Simulation summary

We ran PET-OMat-S (machine-learned potential) on a (010)-oriented NbP2 surface (C2/m, #12) (t_film = 8.1 Å) and found that its surface energy σ is 1.64 J/m². We ran GGA-PBEsol on an As(S) center (site 4 of 4) in MnY2S4 (Cmc21, #36) (1/16 substitution) (remark: not the ground state) and found that its ΔE_sub is 2.37 eV. When a Se(As) center in Ga5InP4As2 (C222, #21) (1/4 substitution) is calculated with r²SCAN (remark: doubtful), the ΔE_sub is 0.69 eV. When a neutral V(I) center in Cu2AgI4 (P-42m, #111) (calculated in a cell of 28 atoms) is calculated with r²SCAN, the mean radial shift ⟨Δr⟩ of the defect's first neighbours (negative if inward) is 0.800 Å and the largest atomic shift in the host crystal is 0.824 Å. We ran GGA-PBEsol on MoTiCN (P-3m1, #164) and found that its DOS near EF (about ±0.4 eV) is 0.482 states/eV per atom. When Ta2WGe3Si3 (C2) is calculated with r²SCAN, the lattice parameter a is 4.810 Å, the b lattice parameter is 8.417 Å and the unit cell dimension c is 6.612 Å. When a Sb(Te) center (site 1 of 2) in W2S2SeTe (P3m1, #156) (1/8 substitution) is calculated with optB88-vdW (remark: doubtful: it includes the strain energy of another functional's geometry), the ΔE_sub is 0.71 eV. We ran r²SCAN on Pd4PtLa (Cmmm, #65) and found that its Debye temperature from elastic wave velocities is 276.9 K. When a Cu(Ag) center (site 2 of 2) in 4H-Ag (1/36 substitution) is calculated with PET-OMat-S (machine-learned potential), the ΔE_sub is 0.36 eV. When CuHg2BSeS3 (P1) is calculated with PET-MAD-S 1.6+D3(BJ) (machine-learned potential), the V/N is 19.6 A^3/atom. When TlK2PO4 (I-42m, #121) is calculated with GGA-PBEsol (remark: doubtful), the hole effective mass (harmonic mean over directions) is 4.263 m_0. When ZrSnTe4 (Cmc21) is calculated with HSE (remark: doubtful: it includes the strain energy of another functional's geometry), the E_f is -0.66 eV/atom.